DFT results

compound	system	functional	remark	Rh 3d5/2 BE (vs. E_F, one-point calibration to experiment) [eV]	Rh 3d5/2 chemical shift referenced to the substrate's own Rh 3d5/2 line [eV]	initial-state Rh 3d5/2 chemical shift referenced to the substrate signal [eV]	final-state component of the Rh 3d5/2 CLS (referenced to the substrate line) [eV]
bare Rh(111)	surface Rh atom (bonded to 9 Rh, and to Cl of the adsorbate; level with the adsorbate-free surface's top heavy atom; one of 6 alike) beside reacted MoOCl4 (split into Cl2MoO (on Rh) and 2 × Cl (on Rh)), coverage 1.01 per nm²	r2SCAN ΔSCF on r2SCAN+rVV10 geometries	its lab check passed, but had no case like this; other products may be lower	306.92	-0.30	-0.37	0.07